crystal	space group	functional	remark	formation energy [eV per atom]	experimental value
Zr₂SSe₂Te	P3m1	HSE06+D3(BJ)	-	-1.49	-
CuInSiO₄	Imma	LAK	doubtful: it includes the strain energy of another functional's geometry	-1.99	-
CdSnTe₂	R3̄m	HSE06	-	-0.34	-
Mo₃Sb	Pm3̄n	SG4	-	0.03	-
K₂CdSnS₄	I4̄	r2SCAN	-	-1.04	-
MoCuAl	P4/nmm	MACE-MPA-0 (machine-learned potential)	-	-0.18	-
Ni3AuIn8	Pm-3m	OFR2	-	-0.22	-
BaGaH₅	P2₁	rVV10	doubtful: it includes the strain energy of another functional's geometry	-0.31	-
BaIn₂P₂	R3̄m	PBEsol	-	-0.60	-
Cs₂GeCl₄Br₂	I4/mmm	r2SCAN+D3(BJ)	doubtful: it includes the strain energy of another functional's geometry	-1.64	-
Mg2CdZn2O5	R3m	r2SCAN	-	-1.99	-
magnesium carbodiimide (MgCN₂)	I4̄2d	r2SCAN	-	-0.69	MgCN2 (R-3m): formation enthalpy -61 kcal/mol, or -0.661 eV/atom (298 K)
BaMgH₂O₂At₂	Cm	HSE06	-	-1.79	-
CsRbZn₂P₂	P3̄m1	PET-OMat-S (machine-learned potential)	-	-0.42	-
Ge₉Sn₅	R3m	LDA	doubtful: it includes the strain energy of another functional's geometry	0.04	-
Li₂CrOF₅	Cm	PBEsol	-	-2.56	-
Sr₂CdO₃	Immm	r2SCAN	-	-2.42	-
Ac₂NSeI	C2/m	PBEsol	-	-1.74	-
CaMgIn2	Fm-3m	SOGGA11	-	-0.32	-
chalcopyrite lithium indium disulfide	I4̄2d	PBEsol	-	-0.96	-
LaAgSSe	R3̄m	HSE06	-	-1.56	-
RbKAuBi	P2₁/m	r2SCAN+D4	doubtful: it includes the strain energy of another functional's geometry	-0.48	-
Cu₅Sn	C2/m	N12	-	-0.04	-
CsLiPdF6	P312	HSE06	-	-2.19	-
SrAlSiP₃	P2₁	TPSS	doubtful: it includes the strain energy of another functional's geometry	-0.65	-
NaKSeO₄	I4̄	HSE06	-	-1.42	-
AlBPSb	P3m1	r2SCAN	-	-0.15	-
In5P3Sb2	I-4m2	r2SCAN	-	-0.28	-
CsRbAuBr	F4̄3m	r2SCAN	-	-1.19	-
Na₂HfBr₂I₄	C2/m	PET-OMat-S (machine-learned potential)	-	-1.33	-
lead zirconate titanate 50/50 (Pb₂ZrTiO₆)	Cm	MS1	doubtful: it includes the strain energy of another functional's geometry	-2.46	-
ScTiAg4Al2	P4/mmm	PET-OMat-S (machine-learned potential)	-	-0.22	-